First-principles data

| Formula | Space group | System | Theory | Substitution energy [eV] |
|---|---|---|---|---|
| scheelite CaO4W | - | substitutional ruthenium on the calcium site (Ru(Ca)), 1 in 8 | DFT-PBEsol | 9.23 |
| Al3Pt2 | P-3m1, no. 164 | substitutional lithium on the platinum site (Li(Pt)), 1 in 12 | PET-OMat-S (machine-learned potential) | 2.26 |